First-principles data

## cubic CsPaO3 (#221)
AMSET (on r²SCAN's bands) results
mobility of electrons in the photodiode: 2.0 cm²/(V s)
mobility of holes in the photodiode: 64.1 cm²/(V s)

## GeS2 (I-42d)
AMSET (on r²SCAN's bands) results
mobility of electrons in the photodiode: 21.4 cm²/(V s)
mobility of holes in the photodiode: 12.0 cm²/(V s)

## monoclinic Al2SnCl8 (#15)
AMSET (on r²SCAN's bands) results
mobility of electrons in the photodiode: 0.3 cm²/(V s)
mobility of holes in the photodiode: 0.3 cm²/(V s)

## beta-NaVO3 (Pnma)
AMSET (on r²SCAN's bands) results
mobility of electrons in the photodiode: 0.8 cm²/(V s)
mobility of holes in the photodiode: 0.5 cm²/(V s)

## monoclinic Mg2ZnTe3 (#9)
AMSET (on r²SCAN's bands) results
mobility of electrons in the photodiode: 273.7 cm²/(V s)
mobility of holes in the photodiode: 34.3 cm²/(V s)

## monoclinic Mg2Te3O8 (#15), wavelength: 248, thickness: 2000, diameter: 80, bias: 5, gap: HSE06, bands: semilocal, shift: 0.3
AMSET (on r²SCAN's bands) results
remark: with an input set by hand
mobility of electrons in the photodiode: 4.2 cm²/(V s)
mobility of holes in the photodiode: 6.5 cm²/(V s)

## triclinic CuTiPS5 (#2)
AMSET (on r²SCAN's bands) results
mobility of electrons in the photodiode: 17.7 cm²/(V s)
mobility of holes in the photodiode: 9.4 cm²/(V s)

## orthorhombic Mg2CdS3 (#43)
AMSET (on r²SCAN's bands) results
mobility of electrons in the photodiode: 129.2 cm²/(V s)
mobility of holes in the photodiode: 7.5 cm²/(V s)

## RbAgZrS3 (P21/m)
AMSET (on HSE06's bands) results
mobility of electrons in the photodiode: 13.1 cm²/(V s)
mobility of holes in the photodiode: 10.4 cm²/(V s)

## monoclinic InAsSe (#6), wavelength: 850, thickness: 600, diameter: 5, bias: 1.2, gap: HSE06, bands: hse06
AMSET (on HSE06's bands) results
mobility of electrons in the photodiode: 91.1 cm²/(V s)
mobility of holes in the photodiode: 28.7 cm²/(V s)

## trigonal Nb3SBr4Cl3 (#156), wavelength: 355, thickness: 2000, diameter: 50, bias: 3, gap: HSE06, bands: semilocal
AMSET (on r²SCAN's bands) results
mobility of electrons in the photodiode: 3.2 cm²/(V s)
mobility of holes in the photodiode: 1.7 cm²/(V s)

## monoclinic TlIn3S5 (#12)
AMSET (on r²SCAN's bands) results
mobility of electrons in the photodiode: 11.0 cm²/(V s)
mobility of holes in the photodiode: 4.6 cm²/(V s)

## monoclinic SiSe (#14), wavelength: 940, thickness: 600, diameter: 5, bias: 1.2, gap: HSE06, bands: hse06
AMSET (on HSE06's bands) results
mobility of electrons in the photodiode: 57.0 cm²/(V s)
mobility of holes in the photodiode: 30.1 cm²/(V s)

## monoclinic PbSeO4
AMSET (on r²SCAN's bands) results
mobility of electrons in the photodiode: 7.4 cm²/(V s)
mobility of holes in the photodiode: 1.0 cm²/(V s)

## triclinic PdTeCl2 (#2)
AMSET (on HSE06's bands) results
mobility of electrons in the photodiode: 27.0 cm²/(V s)
mobility of holes in the photodiode: 4.9 cm²/(V s)

## tetragonal Ba2TeF2 (#139)
AMSET (on r²SCAN's bands) results
mobility of electrons in the photodiode: 8.7 cm²/(V s)
mobility of holes in the photodiode: 5.8 cm²/(V s)